Computed values

second reaction intermediate for cleavage of the Si–N bond in Si(OH)3-N(SiH3)2 (silicon nitride cluster model) by HF2⁻ in aqueous solution, 3 further explicit waters, etchant at 1 mol/L, associative path; at this point: adduct by B3LYP-D4/C-PCM -> Si-N distance (bond to the leaving group) 2.056 Å, Si-F distance (new bond) 1.698 Å, angle between the new bond and the bond to the leaving group 174 degrees
amorphous In-Ga-Zn oxide (In:Ga:Zn = 4:2:3), O atom (bonded to 1 Ga and 2 Zn; 2.44 Å from the defect) at interstitial H (charge -1; as a hydroxyl; nearest metals Zn at 2.4 Å, Zn at 2.4 Å, Ga at 2.5 Å, Zn at 2.6 Å and Ga at 2.8 Å) by HSE06 on r2SCAN geometries (remark: such values missed their lab check; a learned potential made the glass; it may ionize in a larger cell; metals trap two of the electrons, and in HSE06 such forms are almost never as stable as charge +1; the sign means little, as η is near 1) -> quadrupole coupling C_Q of ¹⁷O -4.56 MHz
gas-phase DEA channel Hf(SH)3 + e⁻ → Hf(SH)2 + SH⁻ by PBE0-D3(BJ)//ωB97X-D3(BJ) (remark: not checked against measurements) -> thermochemical threshold energy at 0 K 1.80 eV
Ge vacancy in free-standing puckered monolayer GeSe by r2SCAN+rVV10 (remark: an unsure charge correction; such values missed their lab check) -> transition level above valence band (+2/0) -0.49 eV, transition level below conduction band (+2/0) 2.10 eV, transition level relative to the vacuum level (+2/0) -5.48 eV, transition level above valence band (0/-2) 0.95 eV, transition level below conduction band (0/-2) 0.66 eV, transition level relative to the vacuum level (0/-2) -4.04 eV
gaseous SiO2⁺, doublet, cation of: silicon dioxide by ωB97X-D3(BJ) -> zero-point energy 0.160 eV
low-density amorphous InGaZnO4 (mass density 5.53 g/cm³) containing an H_i defect, average of 4 sites, each coordinated by 2 Zn by HSE (remark: a learned potential made the glass; not checked against measurements; in r2SCAN it would probably ionise first at some sites) -> lowest single-hop barrier (charge -1, H moves among the metals) 0.83 eV
clean (100)-oriented TiN surface, reaction [C5H7O2]* + Mo(C6H6)2 → [C5H7O2]Mo(C6H6)* + C6H6 at a full inhibitor layer of acetylacetone (enol) (bound by Hacac → C5H7O2* + ½ H2; 3.4 per nm²), 10 Pa gas pressure, 1.78 nm² cell by transition-state theory on optB88-vdW//r2SCAN+rVV10 (remark: not checked against measurements; with estimated vibrations) -> Arrhenius activation energy of desorption of the gaseous product (250 °C) 0.47 eV, log10 of the rate constant of desorption of the gaseous product in s⁻¹ (250 °C) 11.3
Ru(acac)(CO) adsorbed on Ru/Si-terminated CsCl-type RuSi(110), acac: acetylacetonate by rev-vdW-DF2 -> Ru-C bond length within the adsorbate 1.99 Å
gas-phase ion-pair formation e⁻ + Fe(CO)3(NMe3) → Fe(CO)2(NMe3)⁻ + CO⁺ + e⁻ by B2GP-PLYP-D3(BJ)//ωB97X-D3(BJ) (remark: not checked against measurements; spin-contaminated; a ground state's spin is unsure) -> thermochemical threshold energy at 0 K 16.21 eV
dimerized (100) face of Si0.5Ge0.5 (2×1 reconstruction, every dimer atom singly Cl-terminated), reaction Cl* + AsH3 → AsH2* + HCl, 1.22 nm² surface unit cell by rev-vdW-DF2//r2SCAN+rVV10 (remark: not checked against measurements; one random arrangement of the alloy) -> reaction energy (from the separated reactants to the adsorbed products) 0.26 eV, reaction energy (from the separated reactants to the separated products) 0.24 eV, desorption energy of the gaseous product -0.02 eV
I–Tl pair (neutral atoms, isolated), lowest electronic state found, head-on collision, vs. center-of-mass energy by scalar-relativistic r2SCAN (remark: not checked against measurements) -> distance of closest approach (at 300 eV) 1.048 Å, distance of closest approach (at 1000 eV) 0.785 Å, distance of closest approach (at 3000 eV) 0.576 Å
clean Ru(0001) surface, tricarbonyl(trimethylenemethane)ruthenium adsorbed on a full inhibitor layer of benzotriazole (bound by benzotriazole → C6H5N3*; 1.9 per nm²), 1.57 nm² surface unit cell by r2SCAN+rVV10 -> shortest distance from the molecule's H to the surface's Ru 2.43 Å, height of the precursor's Ru above the undisturbed layer's top heavy atom 1.7 Å, net Bader charge of the adsorbed molecule -0.06 e
Pca2₁ ZrO2 with 3.12% Ca on cation sites, compensated by vacancies on 1.56% of O sites, in-plane lattice fixed to the polar phase's (111) plane at +1% biaxial strain, most stable orientation of this phase, one Zr31CaO63 special quasirandom structure by r2SCAN+rVV10 -> effective coordination number of Ca 6.0, mean bond length of Ca 2.310 Å, effective coordination number of Zr 6.6, mean bond length of Zr 2.148 Å, effective coordination number of O 3.4, mean bond length of O 2.150 Å
cubic cobalt aluminide (CoAl) (#221), free-standing 0.84 nm diameter [111] nanowire, 24 atoms per unit cell, composition Al12Co12 by GGA-PBEsol -> share of the bulk's bonds lost in the ideal cut (bonds of up to 2.93 Å) 29 %, share of undercoordinated atoms in the ideal cut 75 %
aqueous cleavage of the Si-N bond of Si(NH2)3-NHSiH3 (a cluster model of silicon nitride) by H2O2 (keeping its O-O bond), explicit solvation by 3 further H2O, 1 mol dm⁻³ etchant, by an associative mechanism by PBE0-D3(BJ)/SMD//B3LYP-D4 (remark: this method missed its lab check) -> Gibbs energy of the product complex relative to the separated reactants (25 °C) -36.6 kJ/mol
metathesis reaction MoO2F2 + SiH2Cl2 → MoH(O)2F + SiHCl2F in the gas phase by ωB97X-D3(BJ) -> reaction entropy at 298 K and 1 bar 11.6 J/(mol K), zero-point contribution to the reaction enthalpy -1.5 kJ/mol
gaseous iPr, name: isopropyl radical by ωB97M-V//ωB97X-D3(BJ) -> change in the cation's energy on relaxing from the neutral's geometry -0.34 eV
(101)-oriented α-cristobalite SiO2 with 4.9 × 10¹⁴ single ≡Si-OH groups per cm², ordered monolayer of the silanetriol C12H25F3O3Si (O-H* + R-Si(OH)3 → O-Si(OH)2R* + H2O, R = 12,12,12-trifluorododecyl), 2-molecule cell, 4.9 molecules/nm² by optB88-vdW on rev-vdW-DF2 geometries (remark: not checked against measurements; the silanes aren't cross-linked) -> reaction energy per molecule (from the uncoated surface and the gas, negative if favourable) -2.14 eV
reaction Ir(EtCp)(cod)* → Ir(cyclo[CCH2CH2CHCHCH2CH2CH])(EtCp)* + H* on Ir(111) precovered with 5.6 NH per nm², 1.61 nm² cell, cod: 1,5-cyclooctadiene by harmonic transition-state theory on optB88-vdW//rev-vdW-DF2 (remark: the same calculation in rev-vdW-DF2 missed its lab check on clean surfaces' barriers; the layer has a lower arrangement that the search missed; the layer rearranges into a higher form than its reference, and a lower one may exist; the search may have missed a lower arrangement of the layer; may be too fast, as any rise to the separated fragments isn't counted) -> log10 of the forward rate constant in s⁻¹ (200 °C) -0.2, log10 of the forward rate constant in s⁻¹ (300 °C) 2.2, log10 of the forward rate constant in s⁻¹ (400 °C) 3.8
the gas-phase dissociation HfCp(NH2)2 → Hf(NH2)2 + Cp by B2GP-PLYP-D3(BJ)//ωB97X-D3(BJ) (remark: not checked against measurements; the spin-orbit correction may lower a closed shell slightly too much) -> bond dissociation energy at 0 K 4.41 eV
bond scission in a free Ga(AsH3) molecule yielding Ga and AsH3 by CCSD(T)//ωB97X-D3(BJ) (remark: not checked against measurements) -> bond dissociation energy at 0 K 0.10 eV
gaseous ClF2, name: chlorine difluoride by ωB97M-V//ωB97X-D3(BJ) -> Cl 3p share of the orbital emptied by vertical ionization 61 %, F 2p share of the orbital emptied by vertical ionization 38 %, root-mean-square radius of the orbital emptied by vertical ionization 1.4 Å
gas-phase reaction AsF3 + H2O → AsF2(OH) + HF by transition-state theory on ωB97M(2)//PBE0-D3(BJ) (remark: not checked against measurements; the barrier from the reactants' complex may be much higher) -> log10 of the rate per molecule in s⁻¹ under 100 Pa of the co-reactant (200 °C) -6.1, log10 of the rate per molecule in s⁻¹ under 100 Pa of the co-reactant (300 °C) -4.5, log10 of the rate per molecule in s⁻¹ under 100 Pa of the co-reactant (400 °C) -3.4
amorphous Al2O3 with 7.2 F per nm², reaction Al* + 3 F* + 2 CH3OH(g) → Al vacancy + AlF(OCH3)2(g) + 2 HF(g) at a top Al atom (originally bonded to 2 O and 2 F), 1.11 nm² cell by ωB97M-V//r2SCAN+rVV10 (remark: r2SCAN+rVV10 missed its lab check on which materials etch; one patch of a glass that a learned potential made; the surface is metastable, as it has a lower form) -> overall reaction energy per atom removed 4.12 eV
gas-phase reaction Al(CH3)2Cp → Al(CH2)Cp + CH4 by PBE0-D3(BJ) (remark: the same calculation in ωB97M-V missed its lab check on main-group barriers) -> activation enthalpy at 298 K (one step) 294.7 kJ/mol, activation entropy at 298 K and 1 bar (one step) -15 J/(mol K)
slab model of the orthorhombic Pbcn HfO2 (100) surface (free-standing, 6 cation layers), Miller indices referred to a 4.9 × 5.7 × 5.2 Å cell, NH substituted for O, 1 per 30 Å² surface cell on each side by r2SCAN+rVV10 (remark: not checked against measurements) -> mean bond length of OH bound to 1 cation (at the surface) 1.97 Å, mean Bader charge of OH bound to 1 cation (at the surface) -0.66 e
gas-phase dissociative ionization e⁻ + BMe2(AsH3) → BMe2⁺ + AsH3 + 2 e⁻ by PBE0-D3(BJ)//ωB97X-D3(BJ) (remark: not checked against measurements; the neutral has a lower form) -> thermochemical threshold energy at 0 K 6.70 eV
Xe–Ir pair (neutral atoms, isolated), lowest-energy state found, separate α and β spatial orbitals by scalar-relativistic r2SCAN -> expectation value of S² (0.4 Å apart) 0.77, expectation value of S² (0.45 Å apart) 0.76, expectation value of S² (0.5 Å apart) 0.76, expectation value of S² (0.6 Å apart) 3.77, expectation value of S² (0.7 Å apart) 0.75, expectation value of S² (0.8 Å apart) 0.76
bare W(110), surface W atom (bonded to H and 10 W, and to 2 C of the adsorbate; 0.1 Å above the adsorbate-free surface's top heavy atom; one of 2 alike) beside reacted AlEt3 (split into C2H5Al (on W) and 2 × C2H5 (on W)), coverage 0.88 per nm² by RPBE ΔSCF on r2SCAN+rVV10 geometries (remark: its lab check passed, but had no case like this; other products may be lower) -> core-level W 4f7/2 binding energy (from the Fermi level, calibrated to one measured line) 31.40 eV, core-level W 4f7/2 binding-energy shift (relative to the substrate's own line) 0.01 eV
clean Cu(111) surface, reaction Hf(NMe2)4 → C8H23HfN4* + H* (by C-H scission; Hf(NMe2)4 = tetrakis(dimethylamido)hafnium) at a full inhibitor layer of methanesulfonic acid (bound by MeSO3H → CH3SO3* + ½ H2; 5.4 per nm²), less one molecule per cell,, 10 Pa gas pressure, 1.48 nm² cell by transition-state theory on r2SCAN+rVV10 (remark: not checked against measurements; an unconfirmed saddle; the inhibitors move aside, over an unknown barrier; the reference layer relaxed to a lower form; with estimated vibrations) -> Arrhenius activation energy of the reaction from the adsorbed state (250 °C) 0.38 eV, log10 of the prefactor of the reaction from the adsorbed state in s⁻¹ (250 °C) 13.1, log10 of the rate constant of the reaction from the adsorbed state in s⁻¹ (250 °C) 9.5, log10 of the reverse rate constant in s⁻¹ (250 °C) 4.4, log10 of the reaction probability per collision (250 °C) -1.6
gas-phase reaction Se(SH)⁺ → Se + SH⁺ by ωB97M-V//ωB97X-D3(BJ) (remark: not checked against measurements; a ground state's spin is unsure) -> dissociation energy at 0 K 3.99 eV
freestanding (110)-oriented rutile TiO2 (P42/mnm) film 4 cation layers thick, 2×1 surface unit cell, area 38 Å², NH3 adsorbed on both sides, 1 on each by HSE06 on r2SCAN+rVV10 geometries (remark: not checked against measurements; sensitive to the arrangement of H; the k-mesh can miss a band edge) -> electron affinity (from the bulk band edge, mean of both faces) 2.92 eV